First-principles data

Formula & Symmetry & Case & Theory & Remark & Result \\
\hline
amorphous phase of In-Ga-Zn-O with 3:1:1 cation stoichiometry & - & O atom (neighbours Ga at 1.91 Å (which has 5 O), In at 2.07 Å (5 O), In at 2.15 Å (6 O)), defect-free quenched configuration #5, spectral broadening 1 eV, measured ZnO peak used as the energy calibration standard & LAK with a full core hole on r²SCAN geometries & not checked against measurements; a learned potential made the glass & O K-edge σ$_{abs}$ at peak 1 of 5 0.79 Mb; cross section at the 2nd of 5 maxima in the O K-edge NEXAFS 0.78 Mb; O K-edge absorption cross section at the 3rd of 5 peaks 0.79 Mb; absolute height of the 4th of 5 oxygen K-edge XAS peaks 0.61 Mb; absolute height of the 5th of 5 oxygen K-edge XAS peaks 0.42 Mb \\
cubic Al1 Ru1 & Pm$\bar{3}$m, cubic & C-H pair (interstitial C and interstitial H), CsCl structure, 108-atom host supercell & PBEsol on rescaled r²SCAN geometries & not checked against measurements & binding energy E$_b$ in the most energetically favorable arrangement identified (positive values indicate attraction) 0.011 eV \\
cubic Si & Fd$\bar{3}$m, cubic & interstitial Al at the perfect screw dislocation, Burgers vector 1/2⟨110⟩, line along ⟨110⟩, core structure: glide set, reconstructed with a double period, one defect per 15.4 Å of line & dielectric-dependent r²SCAN hybrid on r²SCAN geometries & the same calculation in r2SCAN missed its lab check & segregation energy from the bulk (charge state +1) to the dislocation core (charge state 0), Fermi level at mid-gap, sign chosen so that positive means attraction 1.42 eV \\
Si vacancy near the interface of nitrided SiO$_2$ on the polar faces of 4H-SiC & - & 3.2 Å into the 4H-SiC from interface 1, the Si face, (0001), of 4H-SiC against nitrided SiO2, at a site bonded to 4 C & TASK & one site in one model; the same calculation in HSE06 missed its lab check & -2/-3 CTL referenced to the 4H-SiC VBM 2.40 eV; -3/-4 CTL referenced to the 4H-SiC VBM 2.92 eV \\
gaseous SiF(NCO) & - & name: fluoro(isocyanato)silicon & binary-encounter-Bethe (BEB) theory on G0W0 levels//ωB97X-D3(BJ) & not checked against measurements & Maxwellian EII rate coefficient at kT_e = 2 eV 1.3e-16 m³/s; Maxwellian EII rate coefficient at kT_e = 3 eV 1.2e-15 m³/s; Maxwellian EII rate coefficient at kT_e = 5 eV 8.7e-15 m³/s; Maxwellian EII rate coefficient at kT_e = 10 eV 5e-14 m³/s \\
amorphous phase of In-Ga-Zn-O with 3:2:1 cation stoichiometry & - & O atom (neighbours In at 2.13 Å (which has 5 O), In at 2.29 Å (5 O), In at 2.32 Å (6 O), In at 2.33 Å (5 O); 2.4 Å from the defect) at an O vacancy (charge 0; the missing O was bonded to 3 In; nearest metals In at 1.9 Å, In at 1.9 Å, In at 2.5 Å, In at 3.0 Å and Ga at 3.4 Å) & LAK ΔSCF on r²SCAN geometries & not checked against measurements; a learned potential made the glass & XPS chemical shift ΔE$_b$ of the O 1s level relative to its mean in the defect-free film -0.12 eV \\
otherwise bare Si$_{0.5}$Ge$_{0.5}$(001)-2×1 surface, biaxially strained by −2.0% to match the in-plane lattice of Si & - & reaction Si2H5* → SiH2* + SiH3* (decomposition of an adsorbed fragment; the group's SiH3 moves to a surface Si atom that is two bonds from its site, and its Si atom bonds to a surface Ge atom that is two bonds from its site) at the two atoms of one dimer (Si-Si2H5 and Si-H), A = 2.36 nm² per surface cell & transition-state theory on rev-vdW-DF2//r²SCAN+rVV10 & r2SCAN+rVV10 missed its lab check on barriers; a lower path may exist; one random arrangement of the alloy; the reference surface isn't in its lowest form & base-10 logarithm of the rate constant (s⁻¹) at 400 °C, with the start of the path as the reference state 0.5; base-10 logarithm of the rate constant (s⁻¹) at 600 °C, with the start of the path as the reference state 3.4; base-10 logarithm of the rate constant (s⁻¹) at 800 °C, with the start of the path as the reference state 5.3; base-10 logarithm of the rate constant (s⁻¹) at 1000 °C, with the start of the path as the reference state 6.6 \\
trigonal C1 W2 & P$\bar{3}$1m, trigonal & N trapped at a vacancy of C, lowest-energy C site, N with 6 W neighbours, incl. vacancy formation energy, N from NH$_3$ with H$_2$ as by-product, μ(C) from elemental C & r2SCAN & not checked against measurements & solution energy without ZPE correction 0.90 eV; ZPE-corrected solution energy 0.48 eV \\